crystal, symmetry, functional, hyperbolic bandwidth [eV], C*ab, lightness L*, redness (a*), color coordinate b*, minimum plasma energy over polarizations [eV]
Au3Pd2Sr3, P-62m, r2SCAN meta-GGA, 0.00, 6, 73, -1, 6, 3.47
C3V4, Cmmm, r2SCAN meta-GGA, 0.00, 6, 79, -1, 5.9, 3.07
Tb5Tl3, I4/mcm, r2SCAN meta-GGA, 0.00, 2, 74, -1, 1, 1.36
Y4Co3Ga16, P4/mmm, r2SCAN meta-GGA, 0.00, 0.0, 81, 0.00, 0.0, 1.52
NbOSc3, Pm-3m, r2SCAN meta-GGA, 0.00, 4, 78, -4, -1, 3.73
Hf9W4As, P63/mmc, r2SCAN meta-GGA, 0.00, 3, 78.1, 0.00, 3, 1.67
Ga6Li5, Cmmm, r2SCAN meta-GGA, 0.00, 6, 83, 2, -6, 3.31
ScSi2 (scandium disilicide), Cmmm, r2SCAN meta-GGA, 0.00, 4, 81, 0.00, 4, 3.15
A15 Nb3Sn, Pm-3n, r2SCAN meta-GGA, 0.00, 3, 79, 3, 1, 3.61
Y5Si3C, P63/mcm, r2SCAN meta-GGA, 0.00, 8, 73.3, -7, 4, 1.15
UFeSi, Pnma, r2SCAN meta-GGA, 0.00, 2, 78, 1, 1, 2.24
BeB2, Cmcm, r2SCAN meta-GGA, 0.47, 1, 66, 1, -0.4, 2.96
Cu7Al, Fm-3m, r2SCAN meta-GGA, 0.00, 11, 85, 2, 11, 7.91
AsTeY2, R-3m, r2SCAN meta-GGA, 0.40, 7, 57, -1, -7, 3.07
Mn3Al5, P4/mmm, r2SCAN meta-GGA, 0.00, 2, 82, -1, 2, 2.53
PSc3, Pnma, r2SCAN+rVV10, 0.00, 9, 73, 3, 9, 1.03